{"formula": "SrCa₈Bi₆", "sg": "R3̄", "xc": "r2SCAN+rVV10", "remark": "without LO-TO splitting", "highest zone-center phonon [cm-1]": 204}
{"formula": "CsLiHgS₂", "sg": "Cmme", "xc": "r2SCAN+rVV10", "remark": "without LO-TO splitting", "highest zone-center phonon [cm-1]": 391}
{"formula": "RuSeS", "sg": "Pmn21", "xc": "DFT-r2SCAN", "remark": "without LO-TO splitting", "highest zone-center phonon [cm-1]": 396}
{"formula": "Ag₂ScInS₄", "sg": "I4̄", "xc": "DFT-r2SCAN", "remark": "without LO-TO splitting", "highest zone-center phonon [cm-1]": 349}
{"formula": "Ba₂Mn(BO₃)₂", "sg": "C2/m", "xc": "r2SCAN+U", "remark": "without LO-TO splitting", "highest zone-center phonon [cm-1]": 1219}
{"formula": "ordered HgTe₀.₂S₀.₈", "sg": "P3m1", "xc": "r2SCAN+rVV10", "remark": "without LO-TO splitting", "highest zone-center phonon [cm-1]": 284}
{"formula": "Ta₃W(PO₄)₆", "sg": "R3", "xc": "r2SCAN+U", "remark": "without LO-TO splitting", "highest zone-center phonon [cm-1]": 1282}
{"formula": "SrMg₃(P₂O₇)₂", "sg": "P2₁/c", "xc": "DFT-r2SCAN", "remark": "without LO-TO splitting", "highest zone-center phonon [cm-1]": 1236}
{"formula": "Ag₅Cl₂F₃", "sg": "C2/m", "xc": "DFT-r2SCAN", "remark": "has imaginary modes; without LO-TO splitting", "highest zone-center phonon [cm-1]": 265}
{"formula": "BeSnN₂", "sg": "I4̄2d", "xc": "DFT-r2SCAN", "remark": "without LO-TO splitting", "highest zone-center phonon [cm-1]": 678}
{"formula": "apatite-type Cd₅(PO₄)₃Cl", "xc": "DFT-r2SCAN", "remark": "has imaginary modes; without LO-TO splitting", "highest zone-center phonon [cm-1]": 1128}
{"formula": "orthorhombic HoFeO₃", "xc": "r2SCAN+U", "remark": "without LO-TO splitting", "highest zone-center phonon [cm-1]": 654}
{"formula": "KMgAsO₄·6H₂O", "sg": "Pmn2₁", "xc": "r2SCAN+rVV10", "remark": "has imaginary modes; without LO-TO splitting", "highest zone-center phonon [cm-1]": 3791}
{"formula": "SrWF₆", "sg": "R3̄", "xc": "r2SCAN+U", "remark": "has imaginary modes; without LO-TO splitting", "highest zone-center phonon [cm-1]": 624}
{"formula": "Li2Al2Si3O10·2H2O", "sg": "Fdd2", "xc": "DFT-r2SCAN", "remark": "without LO-TO splitting", "highest zone-center phonon [cm-1]": 3737}
{"formula": "NaSi₂O₄(OH)·H₂O", "sg": "Fdd2", "xc": "DFT-r2SCAN", "remark": "without LO-TO splitting", "highest zone-center phonon [cm-1]": 3663}